Simulation summary

1. PtPdSe4 (platinum palladium selenide) (C2/m, No. 12): r2SCAN+D3(BJ) density of states within about 0.2 eV of the Fermi level 0.298 states/eV per atom
2. Sr-Ca-Ag compound SrCaAg (I4mm, No. 107), (100)-oriented surface, d_slab = 9.5 Å: PBEsol+D3(BJ) density of states within about 0.2 eV of the Fermi level 0.811 states/eV per atom